DFT results

compound & space group & case & functional & remark & stiffness of the softest long-wavelength acoustic wave (at 12.5% tensile strain) [GPa] \\
\hline
CoSi2 & Fm-3m & fluorite-type structure, under a constant hydrostatic pressure of 4 GPa, in tension along [100], other stresses relaxed, stress and strain counted from the hydrostatic state & r2SCAN & run without spin, though a magnetic state lies lower at the highest stress & 11.3 \\